First-principles data

HSE06 hybrid DFT predicts that the (100) surface of Ti3PdAl2 (Cmmm) (9.5 Å film) (remark: doubtful: it includes the strain energy of another functional's geometry) has a γ<sub>surf</sub> of 1.96 J/m^2.

r2SCAN meta-GGA gives the (110) surface of BaAs3 (P21/c) (9.9 Å film) a γ<sub>surf</sub> of 0.43 J/m^2.

r2SCAN meta-GGA gives the (110) surface of Ba2Hf3O8 (C2/m) (17.1 Å film) a γ<sub>surf</sub> of 0.96 J/m^2.

optB88-vdW predicts that TlFeSe<sub>2</sub>(100) (#12) (10.3 Å film) (remark: not the ground state; doubtful: it includes the strain energy of another functional's geometry) has a γ<sub>surf</sub> of 0.36 J/m^2.

r2SCAN meta-GGA predicts that bcc strontium(111) (5.4 Å film) has a γ<sub>surf</sub> of 0.41 J/m^2.

DFT-LDA predicts that Mg<sub>5</sub>Au<sub>3</sub>(101) (#140) (11.9 Å film) (remark: doubtful: it includes the strain energy of another functional's geometry) has a γ<sub>surf</sub> of 1.07 J/m^2.

r2SCAN meta-GGA gives the (010) surface of Ga3P2As (Cc) (17.5 Å film) a γ<sub>surf</sub> of 0.82 J/m^2.

DFT (PBEsol) gives Cs<sub>2</sub>PdS<sub>2</sub>(010) (#36) (12.5 Å film) a γ<sub>surf</sub> of 0.42 J/m^2.

rigid-ion Morse (force field) predicts that calcium metagermanate perovskite(100) (#62) (5.3 Å film) has a γ<sub>surf</sub> of 1.65 J/m^2.

MACE-MPA-0 (machine-learned potential) predicts that PbSnSSe(10-10) (#166) (4.8 Å film) (remark: doubtful: a label or description may not fit the structure that was computed) has a γ<sub>surf</sub> of 0.19 J/m^2.

HSE03 gives La<sub>6</sub>P<sub>5</sub>S(010) (#12) (12.6 Å film) (remark: doubtful: it includes the strain energy of another functional's geometry) a γ<sub>surf</sub> of 1.40 J/m^2.

r2SCAN meta-GGA gives MgTiN<sub>2</sub>(11-20) (#166) (13.5 Å film) a γ<sub>surf</sub> of 2.56 J/m^2.

DFT (PBEsol) gives Au<sub>4</sub>Si(100) (#20) (11.7 Å film) a γ<sub>surf</sub> of 1.18 J/m^2.

HSE06 hybrid DFT gives BaIrGa<sub>2</sub>(11-20) (#166) (12.8 Å film) (remark: doubtful: it includes the strain energy of another functional's geometry) a γ<sub>surf</sub> of 0.95 J/m^2.

HSE06 hybrid DFT predicts that RhNbO<sub>4</sub>(001) (#13) (12.8 Å film) has a γ<sub>surf</sub> of 1.50 J/m^2.

r2SCAN+rVV10+SOC gives ZrAgAl(11-20) (#187) (9.0 Å film) (remark: doubtful: it includes the strain energy of another functional's geometry) a γ<sub>surf</sub> of 1.92 J/m^2.

PET-OMat-S (machine-learned potential) gives CrIr<sub>3</sub>(001) (#59) (9.3 Å film) a γ<sub>surf</sub> of 2.62 J/m^2.

OFR2 predicts that ScPd<sub>2</sub>AgGa<sub>2</sub>(11-20) (#164) (8.8 Å film) (remark: doubtful: it includes the strain energy of another functional's geometry) has a γ<sub>surf</sub> of 1.38 J/m^2.

DFT (PBEsol) predicts that the (101) surface of PtAu4 (I4/m) (6.9 Å film) has a γ<sub>surf</sub> of 1.42 J/m^2.

PET-OMAD-S (machine-learned potential) gives the (110) surface of Ru5Pt4 (I4/mmm) (11.5 Å film) a γ<sub>surf</sub> of 2.29 J/m^2.

r2SCAN meta-GGA gives Ge<sub>4</sub>C(110) (#12) (10.8 Å film) a γ<sub>surf</sub> of 1.04 J/m^2.

PBEsol+D3 gives the (010) surface of Cs2SrSn2Se4 (C2/m) (6.3 Å film) (remark: doubtful: it includes the strain energy of another functional's geometry) a γ<sub>surf</sub> of 0.46 J/m^2.

PET-OMat-S (machine-learned potential) gives MgLaAg<sub>2</sub>(10-10) (#194) (8.3 Å film) a γ<sub>surf</sub> of 0.92 J/m^2.

optB88-vdW gives SrPdRuGe<sub>2</sub>(100) (#119) (6.3 Å film) (remark: doubtful: it includes the strain energy of another functional's geometry) a γ<sub>surf</sub> of 1.32 J/m^2.

DFT (PBEsol) predicts that the (100) surface of Ag2GeSTe2 (Cmc21) (13.0 Å film) has a γ<sub>surf</sub> of 0.13 J/m^2.

SevenNet-l3i5 (machine-learned potential) gives Sc<sub>3</sub>GaAlN<sub>5</sub>(010) (#44) (8.8 Å film) a γ<sub>surf</sub> of 0.90 J/m^2.

r2SCAN meta-GGA gives the (001) surface of Ni<sub>3</sub>Al (trinickel aluminide) (#59) (8.6 Å film) a γ<sub>surf</sub> of 2.10 J/m^2.

PET-MAD-S 1.6 (machine-learned potential) predicts that the (11-20) surface of FrLuS2 (R-3m) (6.0 Å film) has a γ<sub>surf</sub> of 0.61 J/m^2.

r2SCAN meta-GGA gives MgVGe(100) (#129) (3.8 Å film) (remark: doubtful: it includes the strain energy of another functional's geometry) a γ<sub>surf</sub> of 1.57 J/m^2.

MACE-MPA-0 (machine-learned potential) gives YCuO<sub>3</sub>(100) (#62) (9.3 Å film) a γ<sub>surf</sub> of 0.92 J/m^2.

EAM (force field) gives Zr<sub>2</sub>PdAl<sub>2</sub>(100) (#127) (9.7 Å film) a γ<sub>surf</sub> of 1.20 J/m^2.

r2SCAN meta-GGA gives the (100) surface of MgAgCu2 (I4/mmm) (3.8 Å film) a γ<sub>surf</sub> of 1.15 J/m^2.